At the HISS level, the (100) facet of CdHg$_{2}$Zn$_{2}$Te$_{5}$ (cadmium mercury zinc telluride) (I-4m2, tetragonal) (4.5 Å film) shows a theoretical smallest direct gap of 2.529 eV.
At the sX-LDA level, SrPb$_{2}$F$_{6}$ (strontium lead fluoride) (Immm, orthorhombic) shows a theoretical smallest direct gap of 6.114 eV.
According to DFT-HSE06, the (001) facet of potassium borohydride (KBH$_{4}$) (P4$_{2}$/nmc, tetragonal) (6.5 Å film) has a theoretical smallest direct gap of 6.891 eV.
According to HISS+SOC, a (010)-oriented Ag$_{2}$HgGeS$_{3}$Se surface (Cm, monoclinic) (7.9 Å film) has a theoretical smallest direct gap of 2.909 eV.
According to DFT-PBEsol, a (010)-oriented IrAsTe surface (Pca2$_{1}$, orthorhombic) (18.5 Å film) has a theoretical smallest direct gap of 0.670 eV.
According to HSE03, a (001)-oriented AlSiP$_{3}$ surface (Pnma, orthorhombic) (12.1 Å film) has a theoretical smallest direct gap of 1.076 eV.
At the DFT-HSE06 level, the (110) surface of Ca2BiF (P21/c) (10.6 Å film) shows a theoretical smallest direct gap of 1.315 eV.
At the DFT-r2SCAN level, a (11-20)-oriented ordered AlP$_{0.5}$As$_{0.5}$ surface (P-6m2, hexagonal) (5.5 Å film) (remark: doubtful: the gap is so narrow that the bands may be crossed or inverted) shows a theoretical smallest direct gap of 0.120 eV.